Computed values

Si5 Sn3 [Pm] was studied in MACE-MPA-0 (machine-learned potential), where its isotropic shear modulus μ (Hill approximation) equals 26.92 GPa and its VRH-averaged elastic modulus E equals 71.43 GPa.
HfTi2N3 [P-3m1] was studied in PET-MAD-S 1.6 (machine-learned potential), where its isotropic shear modulus μ (Hill approximation) equals 148.8 GPa, its VRH-averaged elastic modulus E equals 368.6 GPa, its single-crystal elastic constant C11 equals 416.1 GPa, its single-crystal elastic constant C12 equals 121.8 GPa, its single-crystal elastic constant C13 equals 160.8 GPa and its single-crystal elastic constant C33 equals 400.7 GPa.
Within SevenNet-0 (machine-learned potential), Ag5PS4 [Cmc21] is found to have an isotropic shear modulus μ (Hill approximation) of 7.35 GPa, a VRH-averaged elastic modulus E of 19.52 GPa, a maximum phonon frequency at Γ (simulation cell) of 416.1 cm-1, a Voigt-Reuss-Hill Poisson ratio ν<sub>VRH</sub> of 0.328, a polycrystalline longitudinal sound velocity of 2.370 km/s and a transverse elastic wave velocity in the polycrystal of 1.199 km/s.
Within SevenNet-l3i5 (machine-learned potential), Al1 Bi2 Ga1 [P3m1] is found to have an isotropic shear modulus μ (Hill approximation) of 11.23 GPa, a VRH-averaged elastic modulus E of 30.71 GPa, a single-crystal elastic constant C11 of 56.03 GPa, a single-crystal elastic constant C12 of 33.68 GPa, a single-crystal elastic constant C13 of 28.04 GPa and a single-crystal elastic constant C33 of 56.20 GPa.
Ba1 Sr3 [Fm-3m] was studied in PET-OMAD-S (machine-learned potential), where its isotropic shear modulus μ (Hill approximation) equals 6.31 GPa, its VRH-averaged elastic modulus E equals 15.74 GPa, its enthalpy of mixing ΔH<sub>mix</sub> with respect to pure Im-3m strontium and Im-3m barium equals 0.795 meV per atom and its Voigt-Reuss-Hill Poisson ratio ν<sub>VRH</sub> equals 0.247.
Within PET-MAD-S 1.6 (machine-learned potential), In1 Sr3 [Fm-3m] is found to have an isotropic shear modulus μ (Hill approximation) of 7.18 GPa, a VRH-averaged elastic modulus E of 19.29 GPa, a single-crystal elastic constant C11 of 22.55 GPa, a single-crystal elastic constant C12 of 19.31 GPa, a single-crystal elastic constant C44 of 16.96 GPa and a Voigt-Reuss-Hill Poisson ratio ν<sub>VRH</sub> of 0.342.
Ge1 Mg4 O8 Zr1 [I-4] was studied in DFT-PBEsol, where its isotropic shear modulus μ (Hill approximation) equals 27.90 GPa, its VRH-averaged elastic modulus E equals 76.29 GPa, its maximum phonon frequency at Γ (simulation cell) equals 762.7 cm-1, its mixing enthalpy with respect to I-42d Mg<sub>2</sub>GeO<sub>4</sub> and I-42d Mg<sub>2</sub>ZrO<sub>4</sub> equals 18.43 meV per atom and its Voigt-Reuss-Hill Poisson ratio ν<sub>VRH</sub> equals 0.367.
Within MACE-MPA-0 (machine-learned potential), Al2 In1 O6 Sc1 [R3] is found to have an isotropic shear modulus μ (Hill approximation) of 90.41 GPa, a VRH-averaged elastic modulus E of 234.0 GPa, a single-crystal elastic constant C11 of 328.6 GPa, a single-crystal elastic constant C12 of 141.3 GPa, a single-crystal elastic constant C13 of 110.3 GPa and a single-crystal elastic constant C33 of 325.9 GPa.
Within MACE-MPA-0 (machine-learned potential), TaVWSi6 [I4mm] is found to have an isotropic shear modulus μ (Hill approximation) of 140.6 GPa, a VRH-averaged elastic modulus E of 349.4 GPa, a single-crystal elastic constant C11 of 346.8 GPa, a single-crystal elastic constant C12 of 175.2 GPa, a single-crystal elastic constant C13 of 120.1 GPa and a single-crystal elastic constant C33 of 521.6 GPa.
Within DFT (LDA), Ge2 Si1 Sn1 [P-4m2] is found to have an isotropic shear modulus μ (Hill approximation) of 46.94 GPa, a VRH-averaged elastic modulus E of 114.7 GPa, a mixing enthalpy with respect to F-43m SiGe and F-43m SnGe of 39.49 meV per atom, a Voigt-Reuss-Hill Poisson ratio ν<sub>VRH</sub> of 0.222, a polycrystalline longitudinal sound velocity of 5.064 km/s and a transverse elastic wave velocity in the polycrystal of 3.028 km/s.
Al6PSb2As3 [Pm] was studied in PET-OMat-S (machine-learned potential), where its isotropic shear modulus μ (Hill approximation) equals 34.69 GPa, its VRH-averaged elastic modulus E equals 87.61 GPa, its maximum phonon frequency at Γ (simulation cell) equals 388.5 cm-1, its mixing enthalpy with respect to Pm Al<sub>6</sub>PAs<sub>5</sub> and Pm Al<sub>6</sub>PSb<sub>5</sub> equals 26.28 meV per atom, its Voigt-Reuss-Hill Poisson ratio ν<sub>VRH</sub> equals 0.263 and its Vickers hardness predicted by an empirical model equals 5.239 GPa.
Within DFT-PBEsol, Ge1 Hf1 O8 Si2 [C222] is found to have an isotropic shear modulus μ (Hill approximation) of 72.20 GPa, a VRH-averaged elastic modulus E of 194.3 GPa, a maximum phonon frequency at Γ (simulation cell) of 903.2 cm-1, a mixing enthalpy with respect to I-4m2 HfSiO<sub>4</sub> and I-4m2 GeSiO<sub>4</sub> of 36.63 meV per atom, a Voigt-Reuss-Hill Poisson ratio ν<sub>VRH</sub> of 0.345 and a polycrystalline longitudinal sound velocity of 7.269 km/s.